Calculated properties

* MnBi<sub>2</sub>Se<sub>2</sub>Te<sub>2</sub> (R-3m, No. 166), 2D sheet, 2 layers thick: PBE+D3(BJ) VBM depth below vacuum 4.59 eV
* Ga<sub>4</sub>AsP<sub>3</sub> (P-43m, No. 215): GFN1-xTB (tight binding) mean atomic volume 22.8 Å^3/atom